Computed values

Within hybrid DFT (HSE06), Fe2TeSe3 (Pm, no. 6) is found to have a computed energy gap of 0.0 eV.

CrV5O12 (C2, no. 5) was studied in r2SCAN+U, where its enthalpy of formation equals -2.4 eV per atom.

Rh4Zn3Ge (R-3m) was studied in DFT (r2SCAN), where its Rh 4d PDOS per atom integrated over occupied states equals 8.6, its occupied Rh 4d band centre relative to EF equals -2.42 eV, its Zn 3d PDOS per atom integrated over occupied states equals 10, its occupied Zn 3d band centre relative to EF equals -7.07 eV, its Ge 4s PDOS per atom integrated over occupied states equals 1.4 and its occupied Ge 4s band centre relative to EF equals -9.81 eV.

La2ZrSe5 (Pnma) was studied in r2SCAN+rVV10, where its E_hull equals 0.0 meV/atom, its cohesive energy (E_coh) equals 5.60 eV per atom and its mass per unit volume equals 6.39 g/cm³.

Within DFT (r2SCAN), Zr2Ni4Al3 (Cmce, no. 64) is found to have an interband ε2 at 0.5 eV of 84, an interband ε2 at 0.75 eV of 55, an interband ε2 at 1 eV of 39, an interband ε2 at 1.25 eV of 32, an interband ε2 at 1.5 eV of 27 and an interband ε2 at 2 eV of 20.

LaMg4Pt2 (P4_2/mnm, no. 136) was studied in DFT (r2SCAN), where its L* equals 83, its redness (a*) equals 0.00, its CIE b* equals 5 and its CIELAB chroma C* equals 5.

Within DFT (r2SCAN), Pm2O2(CO3) (Cmcm, no. 63) is found to have a minimum C–O interatomic distance of 1.27 Å and a minimum Pm–O interatomic distance of 2.36 Å.

AgCu2PuCl8 (P-1) was studied in r2SCAN+U+rVV10, where its electric field gradient (EFG) Vzz at silver nuclei equals 4.80 ×10²¹ V/m², its Ag-site field-gradient asymmetry parameter equals 0.75, its electric field gradient (EFG) Vzz at copper nuclei equals -7.83 ×10²¹ V/m², its Cu-site field-gradient asymmetry parameter equals 0.27, its Cu quadrupolar coupling magnitude equals 41.6 MHz and its highest-frequency Cu NQR line equals 21.1 MHz.